Calculated properties

Within r2SCAN+rVV10, RbPbBiBr6 (P-31c) is found to have an effective mass of electrons in the (001) plane of 0.58 m_0 and a c-axis electron effective mass of 1.6 m_0.
PbBiFeTiO6 (Imm2) was studied in r2SCAN+U, where its electron effective mass along the b axis equals 0.96 m_0, its me* along a equals 1.9 m_0 and its c-axis electron effective mass equals 4.4 m_0.
Within DFT-r2SCAN, Li10AuN3 (P-6m2) is found to have an effective mass of electrons in the (001) plane of 0.64 m_0 and a c-axis electron effective mass of 0.089 m_0.
Within r2SCAN+rVV10, Tl2ZrI5Cl (I4mm) is found to have an effective mass of electrons in the (001) plane of 0.79 m_0 and a c-axis electron effective mass of 4.9 m_0.
boron monoselenide (BSe) (R-3m) was studied in r2SCAN+rVV10, where its effective mass of electrons in the (001) plane equals 0.31 m_0 and its c-axis electron effective mass equals 0.47 m_0.
Within r2SCAN+rVV10, PbGa2Br8 (C2/m) is found to have an electron effective mass m* along a direction tilted 3° from the reciprocal axis a* of 0.51 m_0, an electron effective mass along the b axis of 0.78 m_0 and an electron effective mass in a direction tilted 3 degrees from the c axis of 2.3 m_0.
Within r2SCAN+rVV10, KCaGeCl5 (C2/c) is found to have an electron effective mass in a direction tilted 13 degrees from the c axis of 0.94 m_0, an electron effective mass m* along a direction tilted 13° from the reciprocal axis a* of 3.8 m_0 and an electron effective mass along the b axis of 4.1 m_0.
Ba2Sr2Bi2O (I4/mmm) was studied in r2SCAN+rVV10, where its effective mass of electrons in the (001) plane equals 0.15 m_0 and its c-axis electron effective mass equals 1.0 m_0.
CaMgAsBr (R-3m) was studied in r2SCAN+rVV10, where its effective mass of electrons in the (001) plane equals 0.33 m_0 and its c-axis electron effective mass equals 1.9 m_0.
Rb2Hf6O13 (C2/m) was studied in DFT-r2SCAN, where its me* (2° from [10−1]) equals 0.56 m_0, its electron effective mass along the b axis equals 0.68 m_0 and its me* (28° from [101]) equals 0.70 m_0.
C8H6BCl2N (P-1) was studied in r2SCAN+rVV10, where its effective electron mass at 5° to the a direction equals 6.0 m_0, its electron effective mass at 5° from the b axis equals 8.5 m_0 and its electron effective mass in a direction tilted 3 degrees from the perpendicular to the ab plane equals 33 m_0.
TmAcNpO6 (P-31c) was studied in DFT-r2SCAN, where its effective mass of electrons in the (001) plane equals 28 m_0 and its c-axis electron effective mass equals 44 m_0.
Within DFT-r2SCAN, Na2BaNpF8 (I-4m2) is found to have an effective mass of electrons in the (001) plane of 48 m_0.
LiPbP (R-3m) was studied in r2SCAN+rVV10, where its effective mass of electrons in the (001) plane equals 0.40 m_0 and its c-axis electron effective mass equals 0.43 m_0.
Within DFT-r2SCAN, In2PaTaO8 (Cmmm) is found to have an electron effective mass along the b axis of 5.9 m_0 and a me* along a of 17 m_0.
Within DFT-r2SCAN, LiSr2CoN2 (P42/mnm) is found to have an effective mass of electrons in the (001) plane of 0.94 m_0 and a c-axis electron effective mass of 0.54 m_0.